DFT results

strontium ferrate(IV) (P2₁/m, no. 11) was studied in r2SCAN+U shifted to the HSE06 gap, where its refractive index in the long-wavelength limit equals 2.36, its ε_∞ equals 5.57, its index of refraction at 589 nm equals 2.45, its zero-frequency electronic birefringence Δn(0) equals 0.719, its 589 nm birefringence equals 0.894 and its energy at which direct absorption first reaches 1 per micrometre equals 1.93 eV.

Within r²SCAN, Ru₃MnTa₂ (P4/mmm, no. 123) (remark: metallic, and in good metals electrons carry most of the heat) is found to have a B/G of 2.03, a P-wave velocity V_P of 5.21 km s⁻¹, a S-wave velocity V_S of 2.84 km s⁻¹, an average speed of sound of 3.17 km s⁻¹, a Debye temperature of 380 K and a minimum lattice contribution to the thermal conductivity of 0.98 W m-1 K-1.

Within r²SCAN, monocalcium gallate (Pbcm, no. 57) is found to have a K_0 of 86 GPa.

Na3Li3MgBr8 (R-3m) was studied in r2SCAN+rVV10, where its formation energy per atom equals -1.75 eV atom⁻¹.

Within r²SCAN, CrPt12Ga3 (P4/mmm) is found to have a density of states at the Fermi level with spin-orbit coupling of 0.85 per eV per atom.

VYRbBr₆ (P-31c, no. 163) was studied in r2SCAN+U+rVV10 shifted to the HSE06 gap, where its n(E ⊥ c) at 589 nm equals 1.80 and its RI at 589 nm (along c) equals 1.77.

Al₆Cu₄Sr (P-6m2, no. 187) was studied in r²SCAN, where its D(E_F) equals 0.24 per eV per atom.

Within r²SCAN, Ni₂₁Lu₂B₆ (Fm-3m, no. 225) is found to have a D(E_F) of 0.51 per eV per atom.

Within HSE06, BiAgTeO₆ (P-31c, no. 163) is found to have a calculated E_gap of 0.57 eV.

Within r2SCAN+rVV10, In₂NaRbBr₄ (P2/m, no. 10) is found to have a volume of 34.4 A^3/atom.

Within r²SCAN, Ga₄Pt₃ (C2/m, no. 12) is found to have a stiffness coefficient c11 of 121 GPa, a stiffness coefficient c12 of 82.1 GPa, a stiffness coefficient c13 of 66.9 GPa, a stiffness coefficient c22 of 116 GPa, a stiffness coefficient c23 of 70.4 GPa and a stiffness coefficient c33 of 149 GPa.

Within r²SCAN, Sn₂Ni₃Se₂ (R-3m, no. 166) is found to have a modulus of elasticity in shear of 34.9 GPa, an elastic modulus (E) of 90.8 GPa, a Poisson's ratio of 0.30, a D_calc of 7.80 g cm⁻³, a bulk modulus of 75.2 GPa and a universal elastic anisotropy index of 0.55.